DFT results

Fe<sub>2</sub>PtAl<sub>3</sub> (P4/mmm) / r2SCAN meta-GGA / mass density 8.707 g/cm^3 / mean distance to the closest neighbouring atom 2.475 angstrom / a-axis length 2.911 angstrom / c-axis lattice parameter 8.727 angstrom / mean Pt-site bond distance (CN = 14) 2.769 angstrom
SrScAuSe<sub>3</sub> (P2<sub>1</sub>/m) / r2SCAN meta-GGA / mass density 6.459 g/cm^3 / mean distance to the closest neighbouring atom 2.740 angstrom / a-axis length 8.040 angstrom / unit cell dimension b 4.037 angstrom / c-axis lattice parameter 9.327 angstrom / β angle of the conventional unit cell 105.8 degrees
Zn<sub>4</sub>As (Pm-3m) / DFT (PBEsol) / mass density 5.011 g/cm^3 / mean distance to the closest neighbouring atom 2.606 angstrom / a-axis length 4.813 angstrom / mean As-site bond distance (CN = 6) 2.407 angstrom
SiSn (P-3m1) / HSE06 hybrid DFT / mass density 4.517 g/cm^3 / mean distance to the closest neighbouring atom 2.533 angstrom / a-axis length 4.238 angstrom / c-axis lattice parameter 13.88 angstrom / mean Sn-site bond distance (CN = 4) 2.628 angstrom
LiGa<sub>3</sub> (Cmmm) / DFT (PBEsol) / mass density 5.422 g/cm^3 / mean distance to the closest neighbouring atom 2.783 angstrom / a-axis length 5.566 angstrom / unit cell dimension b 8.272 angstrom / c-axis lattice parameter 2.876 angstrom / mean Li-site bond distance (CN = 12) 2.861 angstrom
La<sub>3</sub>RuSi (Pm-3m) / r2SCAN meta-GGA / mass density 5.862 g/cm^3 / mean distance to the closest neighbouring atom 2.906 angstrom / a-axis length 5.368 angstrom / mean Si-site bond distance (CN = 12) 3.795 angstrom
MnFe<sub>2</sub>Pt<sub>9</sub> (P4/mmm) / r2SCAN meta-GGA (remark: not the ground state) / mass density 17.98 g/cm^3 / mean distance to the closest neighbouring atom 2.736 angstrom / a-axis length 3.892 angstrom / c-axis lattice parameter 11.72 angstrom / mean Fe-site bond distance (CN = 12) 2.747 angstrom
Ni<sub>3</sub>Se<sub>4</sub> (R-3m) / rev-vdW-DF2 / mass density 6.802 g/cm^3 / mean distance to the closest neighbouring atom 2.348 angstrom / a-axis length 3.569 angstrom / c-axis lattice parameter 32.66 angstrom / mean Ni-site bond distance (CN = 6) 2.385 angstrom; vs measured: Ni3Se4 (trüstedite, Fd-3m): density 6.62 g/cm³ (calculated from X-ray cell)
VSe (Pnma) / r2SCAN meta-GGA / mass density 6.767 g/cm^3 / mean distance to the closest neighbouring atom 2.447 angstrom / a-axis length 6.358 angstrom / unit cell dimension b 3.366 angstrom / c-axis lattice parameter 5.959 angstrom / mean V-site bond distance (CN = 8) 2.595 angstrom
SiC (P3m1) / r2SCAN meta-GGA / mass density 3.222 g/cm^3 / mean distance to the closest neighbouring atom 1.885 angstrom / a-axis length 3.078 angstrom / c-axis lattice parameter 12.59 angstrom / minimum distance from Si to any other atom 1.884 angstrom; vs measured: SiC (hexagonal, P63mc): density 3211 kg/m³ (298 K)
Zr<sub>5</sub>NbSi<sub>4</sub> (P4/m) / r2SCAN meta-GGA / mass density 6.023 g/cm^3 / mean distance to the closest neighbouring atom 2.619 angstrom / a-axis length 6.988 angstrom / c-axis lattice parameter 3.734 angstrom / mean Nb-site bond distance (CN = 4) 2.759 angstrom
LiScInAl (Pmmm) / r2SCAN meta-GGA / mass density 4.133 g/cm^3 / mean distance to the closest neighbouring atom 2.918 angstrom / a-axis length 3.657 angstrom / unit cell dimension b 4.548 angstrom / c-axis lattice parameter 4.678 angstrom / mean Li-site bond distance (CN = 12) 3.050 angstrom
ZrFeRhIn (F-43m) / r2SCAN meta-GGA / mass density 9.435 g/cm^3 / mean distance to the closest neighbouring atom 2.752 angstrom / a-axis length 6.356 angstrom / mean In-site bond distance (CN = 8) 2.752 angstrom
K<sub>2</sub>PdS<sub>2</sub> (Pbam) / r2SCAN meta-GGA / mass density 3.379 g/cm^3 / mean distance to the closest neighbouring atom 2.733 angstrom / a-axis length 6.899 angstrom / unit cell dimension b 9.971 angstrom / c-axis lattice parameter 3.553 angstrom / minimum distance from Pd to any other atom 2.375 angstrom
KCdGeO<sub>3</sub>F (P-6m2) / r2SCAN meta-GGA / mass density 4.017 g/cm^3 / mean distance to the closest neighbouring atom 1.956 angstrom / a-axis length 5.701 angstrom / c-axis lattice parameter 4.275 angstrom / mean Cd-site bond distance (CN = 2) 2.138 angstrom
BaCaPBr (R-3m) / r2SCAN meta-GGA / mass density 3.506 g/cm^3 / mean distance to the closest neighbouring atom 3.052 angstrom / a-axis length 4.875 angstrom / c-axis lattice parameter 39.79 angstrom / mean P-site bond distance (CN = 4) 2.926 angstrom
ZrNb<sub>3</sub>FeN<sub>5</sub> (Imm2) / DFT (PBEsol) / mass density 7.814 g/cm^3 / mean distance to the closest neighbouring atom 2.126 angstrom / a-axis length 3.107 angstrom / unit cell dimension b 4.321 angstrom / c-axis lattice parameter 15.70 angstrom / mean Fe-site bond distance (CN = 6) 2.204 angstrom
Ti<sub>4</sub>Cr<sub>3</sub>C<sub>2</sub>N<sub>5</sub> (R3m) / r2SCAN meta-GGA / mass density 5.552 g/cm^3 / mean distance to the closest neighbouring atom 2.095 angstrom / a-axis length 3.000 angstrom / c-axis lattice parameter 50.82 angstrom / mean Ti-site bond distance (CN = 6) 2.121 angstrom
Pd5P (Cmme) / r2SCAN meta-GGA / mass density 10.51 g/cm^3 / mean distance to the closest neighbouring atom 2.509 angstrom / a-axis length 5.652 angstrom / unit cell dimension b 7.308 angstrom / c-axis lattice parameter 8.616 angstrom / mean P-site bond distance (CN = 12) 2.780 angstrom
Ti2MoSn (P42/mmc) / r2SCAN meta-GGA / mass density 7.497 g/cm^3 / mean distance to the closest neighbouring atom 2.645 angstrom / a-axis length 5.153 angstrom / c-axis lattice parameter 5.178 angstrom / mean Mo-site bond distance (CN = 14) 2.996 angstrom
ZrNbZn<sub>6</sub> (Amm2) / r2SCAN meta-GGA / mass density 7.669 g/cm^3 / mean distance to the closest neighbouring atom 2.759 angstrom / a-axis length 7.872 angstrom / unit cell dimension b 5.636 angstrom / c-axis lattice parameter 16.88 angstrom
As3AuO6 (C2/m), at 2 GPa / r2SCAN meta-GGA / mass density 6.337 g/cm^3 / mean distance to the closest neighbouring atom 1.850 angstrom / mean first-shell distance at the As site 2.074 angstrom
MnFe4Pt3Pd4 (Pmmm) / r2SCAN meta-GGA (remark: not the ground state) / mass density 12.50 g/cm^3 / mean distance to the closest neighbouring atom 2.657 angstrom / a-axis length 3.734 angstrom / unit cell dimension b 3.954 angstrom / c-axis lattice parameter 11.60 angstrom / mean Pd-site bond distance (CN = 12) 2.728 angstrom
NpH<sub>2</sub> (Fm-3m), (001) biaxial strain, ε = +0.8% / DFT (PBEsol) (remark: not the ground state) / mass density 11.65 g/cm^3 / mean distance to the closest neighbouring atom 2.229 angstrom / shortest Np–X distance (X in the first shell) 2.229 angstrom / longest center-to-vertex distance in the Np coordination polyhedron 2.229 angstrom / relative change in the (001) interplanar spacing -1.321 %; vs measured: unstrained NpH2 (fluorite, Fm-3m): density 10.41 g/cm³
Lu2ScO2 (I4/mmm) / r2SCAN meta-GGA / mass density 6.512 g/cm^3 / mean distance to the closest neighbouring atom 2.477 angstrom / a-axis length 3.733 angstrom / c-axis lattice parameter 15.62 angstrom / mean Sc-site bond distance (CN = 20) 4.021 angstrom
HfZrMoS<sub>6</sub> (P-31c) / r2SCAN+D3(BJ) (remark: doubtful: the cells may be in different spin or electronic states, so their differences needn't come from the stated change) / mass density 4.894 g/cm^3 / mean distance to the closest neighbouring atom 2.483 angstrom / a-axis length 6.140 angstrom
Ti<sub>3</sub>Co<sub>13</sub> (P-6m2) / DFT (PBEsol) / mass density 8.574 g/cm^3 / mean distance to the closest neighbouring atom 2.423 angstrom / a-axis length 4.992 angstrom / c-axis lattice parameter 8.165 angstrom / mean Co-site bond distance (CN = 12) 2.493 angstrom
Sr<sub>2</sub>ZrSnO<sub>6</sub> (Pmm2) / DFT (PBEsol) / mass density 5.795 g/cm^3 / mean distance to the closest neighbouring atom 2.186 angstrom / a-axis length 4.107 angstrom / unit cell dimension b 8.155 angstrom / c-axis lattice parameter 4.117 angstrom / mean first-shell distance at the Sr site 2.793 angstrom
In<sub>4</sub>GaSb<sub>5</sub> (I-4) / r2SCAN meta-GGA / mass density 5.585 g/cm^3 / mean distance to the closest neighbouring atom 2.749 angstrom / a-axis length 10.22 angstrom / c-axis lattice parameter 6.472 angstrom / mean Sb-site bond distance (CN = 4) 2.803 angstrom
ReRu2Sb (I4/mmm) / DFT (PBEsol) / mass density 13.85 g/cm^3 / mean distance to the closest neighbouring atom 2.731 angstrom / mean Re-site bond distance (CN = 8) 2.731 angstrom
Hf<sub>4</sub>Ta<sub>4</sub>Ti<sub>7</sub>Mn (P-43m) / DFT (PBEsol) / mass density 10.85 g/cm^3 / mean distance to the closest neighbouring atom 2.756 angstrom / a-axis length 6.540 angstrom / mean Ti-site bond distance (CN = 8) 2.857 angstrom
HfFeAs (P-62m) / DFT (PBEsol) (remark: not the ground state) / mass density 11.70 g/cm^3 / mean distance to the closest neighbouring atom 2.513 angstrom / a-axis length 6.458 angstrom / c-axis lattice parameter 3.646 angstrom / mean Hf-site bond distance (CN = 15) 2.958 angstrom